DFT results

Within HSE, a chromium substitutional on calcium in CaTi$_2$O$_4$ (Cmcm, #63) (1/6 substitution) (remark: doubtful: the cells may be in different spin or electronic states, so their differences needn't come from the stated change) is found to have an electronic density of states near the Fermi level (within about 0.4 eV) of 0.047 states/eV per atom.
A neutral boron interstitial in Hf$_4$Ir$_3$Zn (I4/mmm, #139) (cell size N$_{atoms}$ = 32) was studied in MGGAC, where its electronic density of states near the Fermi level (within about 0.4 eV) equals 0.507 states/eV per atom.
delta-WN was studied in SCAN, where its electronic density of states near the Fermi level (within about 0.4 eV) equals 0.503 states/eV per atom.
A neutral strontium monovacancy in Sr$_2$Mg$_4$Sn$_3$Bi (P$\bar{4}$m2, #115) (cell size N$_{atoms}$ = 30) was studied in GGA-PBEsol, where its electronic density of states near the Fermi level (within about 0.4 eV) equals 0.278 states/eV per atom.
A neutral fluorine monovacancy (5-fold site) in Cs$_2$HgF$_5$ (P4/mmm, #123) (cell size N$_{atoms}$ = 32) was studied in r²SCAN, where its electronic density of states near the Fermi level (within about 0.4 eV) equals 0.394 states/eV per atom.
Ba$_3$YHf$_2$O$_9$ (P$\bar{3}$m1, #164) was studied in HSE12s (remark: doubtful: a missing or small moment may come from starting with too little spin, or none), where its electronic density of states near the Fermi level (within about 0.4 eV) equals 0.521 states/eV per atom.
Mg$_9$Si$_5$ (P6$_3$/m, #176) was studied in WC, where its electronic density of states near the Fermi level (within about 0.4 eV) equals 0.122 states/eV per atom.
A neutral tin monovacancy in Pt$_5$SnP (P4/mmm, #123) (cell size N$_{atoms}$ = 28) was studied in HSE03, where its electronic density of states near the Fermi level (within about 0.4 eV) equals 0.203 states/eV per atom.
Within r2SCAN+rVV10, a silver substitutional on platinum in MgPt$_2$In (P4/mmm, #123) (1/16 substitution) is found to have an electronic density of states near the Fermi level (within about 0.4 eV) of 0.312 states/eV per atom.
Hg substituting for Ag in Ag3AsO4 (P-43n) (16.7% Hg) was studied in GGA-PBEsol, where its electronic density of states near the Fermi level (within about 0.4 eV) equals 0.110 states/eV per atom.
Within r²SCAN, a neutral gallium monovacancy (9-fold site) in SrPtGa$_6$ (P4/mmm, #123) (cell size N$_{atoms}$ = 32) is found to have an electronic density of states near the Fermi level (within about 0.4 eV) of 0.311 states/eV per atom.
Within LAK, a germanium substitutional on indium in Sc$_3$In$_2$Al (P4/mmm, #123) (1/8 substitution) is found to have an electronic density of states near the Fermi level (within about 0.4 eV) of 0.730 states/eV per atom.
A hafnium substitutional on barium in BaLaSi$_2$ (P2$_1$/m, #11) (1/8 substitution) was studied in GGA-PBEsol, where its electronic density of states near the Fermi level (within about 0.4 eV) equals 0.673 states/eV per atom.
Within MS-PBEl, a bromine substitutional on selenium (4-fold site) in orthorhombic CuSe (1/18 substitution) is found to have an electronic density of states near the Fermi level (within about 0.4 eV) of 0.417 states/eV per atom.
An aluminum substitutional on germanium in SrRu$_2$Ge$_2$ (I4/mmm, #139) (1/10 substitution) was studied in r2SCAN+rVV10, where its electronic density of states near the Fermi level (within about 0.4 eV) equals 0.473 states/eV per atom.
Within GGA-PBEsol, an indium substitutional on scandium in ScSnTe (P4/nmm, #129) (1/8 substitution) is found to have an electronic density of states near the Fermi level (within about 0.4 eV) of 0.543 states/eV per atom.
Within GGA-PBEsol, a cobalt substitutional on palladium in CaPdPtGe$_2$ (I$\bar{4}$m2, #119) (1/5 substitution) is found to have an electronic density of states near the Fermi level (within about 0.4 eV) of 0.540 states/eV per atom, a spin polarization around the Fermi energy of -2.68 %, a net spin magnetic moment per cell of 0.640 Bohr magnetons and a highest spin magnetic moment among all atomic sites of 0.599 Bohr magnetons.
Within GGA-PBEsol, BaMnNiP$_2$ (I$\bar{4}$m2, #119) is found to have an electronic density of states near the Fermi level (within about 0.4 eV) of 0.612 states/eV per atom.
A neutral In vacancy (3-fold site) in IrIn3 (Cmcm) (24-atom cell) was studied in HSE, where its electronic density of states near the Fermi level (within about 0.4 eV) equals 0.349 states/eV per atom.
Within r²SCAN, an antimony substitutional on tin in SrMgAlSn$_2$ (I$\bar{4}$m2, #119) (1/10 substitution) is found to have an electronic density of states near the Fermi level (within about 0.4 eV) of 0.314 states/eV per atom.
Ti$_3$Rh$_3$Pt$_3$CuPd$_2$ (P$\bar{1}$, #2) was studied in GGA-PBEsol, where its electronic density of states near the Fermi level (within about 0.4 eV) equals 0.524 states/eV per atom, its Voigt–Reuss–Hill shear modulus equals 118.5 GPa, its Young's modulus E in the Hill approximation equals 305.6 GPa, its highest Γ-point phonon frequency of the simulation cell equals 250.9 1/cm, its alloy formation enthalpy from the Pmmm parent compounds TiRhPtPd and TiRhPtCu equals -0.279 meV per atom and its Poisson's ratio (Voigt–Reuss–Hill average) equals 0.289.
Within GGA-PBEsol, a silver substitutional on gold (next to 6 Al and 3 Sc) in ScAuAl (P$\bar{6}$2c, #190) (1/12 substitution) (remark: doubtful: the cells may differ in a second way, such as a distortion that only some of them made, so their differences needn't come from the stated change) is found to have an electronic density of states near the Fermi level (within about 0.4 eV) of 0.377 states/eV per atom.
Within r²SCAN, a nickel substitutional on cobalt (site 1 of 2) in G-phase Ti$_6$Co$_7$Al$_{16}$ (1/7 substitution) is found to have an electronic density of states near the Fermi level (within about 0.4 eV) of 0.632 states/eV per atom.
Within rev-vdW-DF2, Mg$_3$Ag$_4$Al (I4/mmm, #139) is found to have an electronic density of states near the Fermi level (within about 0.4 eV) of 0.239 states/eV per atom.